Simulation summary

[r2SCAN+rVV10] C₁₃H₁₄Cl₂N₂Zn(001) (P2₁/m, #11), terminated by 2 H, with 2 H and H₂Cl beneath: ESS − EV (filled surface states) = 0.31 eV, tensile surface stress τ averaged over in-plane directions = 0.1 N/m
[DFT-r2SCAN] V3Ge0.5Ga0.5 (Pm-3n), random alloy: average V–Ge nearest-neighbor distance = 2.66 Å, average V–Ga nearest-neighbor distance = 2.68 Å